{"compound": "Rb2Pb2Te2Se", "space_group": "C2/m", "method": "HSE06", "calculated band gap [eV]": 1.35}
{"compound": "C10H18N4O2", "space_group": "P21212", "method": "r2SCAN+rVV10", "mean Bader charge (C) [e]": 0.44, "mean Bader charge (H) [e]": 0.12, "mean Bader charge (O) [e]": -1.25, "mean Bader charge (N) [e]": -1.02}
{"compound": "NbGa3", "space_group": "I4/mmm", "method": "r²SCAN", "permittivity at 633 nm (ε1)": 19, "permittivity at 633 nm (ε2)": 25}
{"compound": "potassium zinc chloride K2Zn3Cl8", "space_group": "C2/m", "method": "r2SCAN+rVV10", "electron density of states mass [m_e]": 0.47, "effective density of conduction states at 300 K [per cm³]": 8.1e+18, "distance to the next conduction band [eV]": 1.16, "hole mass [m_e]": 10, "hole density of states mass [m_e]": 16, "effective density of valence states at 300 K [per cm³]": 1.6e+21}